First-principles data

- La3RuC4 [C2/m]: DFT-r2SCAN L* 73, CIE 1976 a* coordinate 3, color parameter b* 10, chroma (C*ab) 11
- LaBiGeO5 [Pbca]: DFT-r2SCAN EFG tensor eigenvalue Vzz for La -5.88 ×10²¹ V/m², EFG asymmetry parameter η at the La site 0.88, modulus of the lanthanum nuclear quadrupole coupling e²Qq/h 29.3 MHz, highest nuclear quadrupole resonance frequency of lanthanum 5.76 MHz, EFG tensor eigenvalue Vzz for Bi -53.7 ×10²¹ V/m², EFG asymmetry parameter η at the Bi site 0.16
- BiFeO4 [I41md]: r²SCAN+U 6s-projected electron count per Bi site in the occupied bands 1.0, bismuth 6s band centre (filled states only, valence band top at zero) -9.19 eV, 6p-projected electron count per Bi site in the occupied bands 1.1, bismuth 6p band centre (filled states only, valence band top at zero) -4.36 eV, 3d-projected electron count per Fe site in the occupied bands 5.6, iron 3d band centre (filled states only, valence band top at zero) -5.61 eV
- Ba3NbV2O9 [Cm]: r²SCAN+U bulk modulus B0 157 GPa
- Mg4Ag5Au [C2/m]: DFT-r2SCAN ε2^inter(0.5 eV) 74, ε2^inter(0.75 eV) 32, ε2^inter(1 eV) 13, ε2^inter(1.25 eV) 7.1, ε2^inter(1.5 eV) 6.5, ε2^inter(2 eV) 11
- Pd3Cu2Au4 [C2/m]: DFT-r2SCAN E_form -0.10 eV atom⁻¹
- Sr2CoTeO6 [P-1]: r²SCAN+U density-of-states mass of conduction electrons 0.42 m0, NC (300 K) 6.8e+18 per cm³, splitting between the lowest CB and the next like-spin CB 0.87 eV, effective mass of a hole (m*h) 3.4 m0, density of states effective mass of holes 3.2 m0, effective density of states in the valence band at 300 K 1.4e+20 per cm³
- BaLaCdNbO6 [P1]: r²SCAN with spin–orbit coupling spin splitting of the valence band 3 meV, valence-band spin-splitting constant 0.09 eV Å, spin-orbit-induced spin splitting in the conduction band 44 meV
- Ca2IrPtAl4 [Amm2]: DFT-r2SCAN 3d-projected local density of states at the Fermi level per eV per calcium atom 0.35, 5d-projected local density of states at the Fermi level per eV per iridium atom 0.37, 5d-projected local density of states at the Fermi level per eV per platinum atom 0.15, 3p-projected local density of states at the Fermi level per eV per aluminum atom 0.43
- SrAg2SiSeS3 [P1]: DFT-r2SCAN energy above the hull (EAH) 16 meV/atom, cohesive energy per atom 3.93 eV atom⁻¹, theoretical density 4.61 g/cm3
- La2Au4SnGe3 [P-4m2]: DFT-r2SCAN theoretical density 10.6 g/cm3
- Na2MnSiO4(CO3) [P21/m]: r²SCAN+U shifted to the HSE06 gap direct-transition absorption onset at α = 1 × 10⁴ cm⁻¹ 3.44 eV, computed onset energy in excess of the band gap Eg 0.02 eV, direct-transition absorption onset at α = 10 × 10⁴ cm⁻¹ 3.78 eV, coefficient of direct absorption for 589 nm light 0.00 per μm, photovoltaic efficiency limit of a 0.5 μm film from direct optical transitions 1.3 %
- Ra2CrPaO6 [Fm-3m]: r²SCAN+U shifted to the HSE06 gap static index of refraction (electronic only) 2.07, high-frequency dielectric constant ε∞ 4.30, index of refraction at 589 nm 2.11, Abbe value 38, direct-transition absorption onset at α = 1 × 10⁴ cm⁻¹ 4.90 eV, computed onset energy in excess of the band gap Eg 0.33 eV
- lithium monophosphide (LiP) [P21/c]: DFT-r2SCAN elastic modulus c11 79.0 GPa, elastic modulus c12 26.4 GPa, elastic modulus c13 22.3 GPa, elastic modulus c22 90.4 GPa, elastic modulus c23 22.3 GPa, elastic modulus c33 73.9 GPa
- Y2Ni3RhAs4 [P-4m2]: DFT-r2SCAN ⟨V_Bader⟩(Y) 15.1 Å³, ⟨V_Bader⟩(Ni) 13.2 Å³, ⟨V_Bader⟩(Rh) 18.3 Å³, ⟨V_Bader⟩(As) 18.8 Å³
- Zr10MoBi5 [I422]: DFT-r2SCAN unscreened plasma energy of the conduction electrons 2.20 eV, minimum unscreened ħω_p over polarizations 1.51 eV, lowest plasmon energy 17.25 eV, αs (opaque sample) 46 %, luminous transmittance of a 10 nm thick film 27 %, spectral width of the indefinite-permittivity range 0.00 eV